Within hybrid DFT (HSE06), an As_In center in zinc blende indium monoantimonide [F-43m] (with the pure elements as reservoirs) (remark: an unsure finite-size correction; a lower state may be missing; not checked against measurements) is found to have a ΔH_f (E_F = E_VBM + E_g/2) of 1.60 eV, a q minimizing the formation energy E_f(q) at E_F = E_g/2 above the VBM of 1 e, a formation energy (charge +2, Fermi level at VBM) of 1.39 eV and a formation energy (charge +1, Fermi level at VBM) of 1.42 eV.
An Au_i center in elemental silicon-I (charge 0, spin 1/2, about Td symmetry, nucleus: Si with 4 Si at 2.35 to 2.36 Å, 4.55 Å from the atom with the most spin, mean of 12 alike) was studied in PBEsol on HSE06 geometries (remark: this charge is never the stable one; probably depends on the cell's size), where its Voronoi spin population of the atom equals 0.010 electrons.
single Ti atom on freestanding pristine monolayer GaSe (at its deepest site) was studied in r²SCAN+rVV10 (remark: a lower state that displaces an atom of the sheet isn't counted), where its distance from the sheet's mid-plane equals 0.00 Å, its net Bader charge of Ti equals 1.05 e, its atomic moment of titanium by Hirshfeld analysis equals 1.35 Bohr magnetons, its net spin moment equals 2 Bohr magnetons, its shortest Ti-Ga distance equals 2.51 Å and its shortest Ti-Se distance equals 2.78 Å.
Within hybrid DFT (HSE06), interstitial H in zinc-blende GaP [F-43m] (charge 0, spin 1/2, about C3v symmetry, nucleus: Ga with 4 P at 2.37 to 2.63 Å, with the most spin) (remark: this charge is never the stable one; the isotropic part lacks core polarization) is found to have a ⁶⁹Ga principal hyperfine coupling constant (smallest in magnitude) of 1347 MHz, a ⁶⁹Ga principal hyperfine coupling constant (second largest in magnitude) of 1347 MHz and a principal value of A(⁶⁹Ga) with the greatest magnitude of 1545 MHz.
Within DFT (r2SCAN), a Zn atom (bonded to 4 O; 2.35 Å from the defect) at interstitial H (charge -1; as a hydroxyl; nearest metals Ga at 2.3 Å, Zn at 2.4 Å, Zn at 2.7 Å, Ga at 2.8 Å and In at 2.9 Å) in underdense amorphous InGaZnO4 of density 5.53 g/cm³ (remark: not checked against measurements; a learned potential made the glass; metals trap two of the electrons, and in HSE06 such forms are almost never as stable as charge +1; without the cell's charged background, about 0.2 eV higher per unit of positive charge; with the core hole its sign may differ) is found to have an initial-state chemical shift of the Zn 1s binding energy from its mean in the defect-free film of 0.21 eV and an initial-state contribution to the Zn 1s binding energy shift, referenced to the same atom with no defect present of -0.16 eV.
TaCl5 adsorbed on bare Cu2O(111) (coverage 0.81 per nm², intact) was studied in r²SCAN+rVV10 (remark: distant slab atoms move, so it may depend on the cell's size; the surface is metastable, as it has a lower form), where its slab deformation energy equals 1.44 eV, its molecular deformation energy on adsorption equals 2.10 eV, its E_int between the deformed adsorbate and surface equals -7.04 eV, its adsorption energy contribution from nonlocal vdW correlation equals -0.67 eV, its ΔZPVE upon adsorption equals 0.02 eV and its largest harmonic wavenumber of the adsorbed species equals 383 cm^-1.
Within CCSD(T)//ωB97M-V, the gas-phase reaction WO2(OtBu)2 → WO2(OH)(OtBu) + Me2C=CH2 (remark: not checked against measurements) is found to have a Δ‡H at 298 K (one step) of 189.1 kJ mol⁻¹.
The O PKA in HfO2 (hafnium(IV) oxide) (monoclinic baddeleyite structure, axes a < b < c, β = 99°, bonded to 4 Hf, 192-atom cell at 0 K, kicked along [1 0.07 0.37], 61° from pointing at a bonded neighbour, on a line that passes 0.9 Å from the O atom 2.8 Å ahead) was studied in r²SCAN molecular dynamics (remark: this method missed its lab check in oxides; from the kinematics of one head-on collision with a free atom), where its minimum incident Xe ion energy to transfer the threshold displacement energy (any surviving defect) equals 67.1 eV and its E_min of electrons to transfer E_d (any surviving defect) equals 163 keV.